| crystal | symmetry | functional | remark | result |
|---|---|---|---|---|
| K2Ba2GaGe2 | Pm | r2SCAN meta-GGA | - | ρ_calc 3.18 g/cm³; energy above the convex hull of competing phases 38 meV per atom; cohesive energy per atom 2.79 eV/atom; total DOS at the Fermi energy 0.50 per eV per atom |
| ScZrN | R3m | r2SCAN meta-GGA | the magnetic order is undecided | total magnetic moment per atom 0.00 μB/atom |
| Mg2TiO4 | P1 | r2SCAN meta-GGA | - | theoretical Eg^dir 2.25 eV |
| Y₂Br₃ | C2/m, monoclinic | r²SCAN+rVV10 | - | shear modulus G 17 GPa; Young's modulus E 42 GPa |